Calculations on SrPd$_3$P [C2/m, #12] with r2SCAN yield a lattice constant a of 8.373 Å, a lattice constant b of 8.371 Å and a lattice constant c of 5.298 Å. Calculations on PtNiS$_4$ [P2/m, #10] with r2SCAN+D3(BJ) yield a lattice constant a of 4.935 Å, a lattice constant b of 3.455 Å, a lattice constant c of 5.976 Å, a density of 6.225 g/cm³, a mean distance to the nearest neighbour of 2.293 Å and a β of the conventional cell of 90.17 °.